LiSnCl3 (lithium tin chloride) in R3c; DFT (r2SCAN); bulk elastic modulus 13 GPa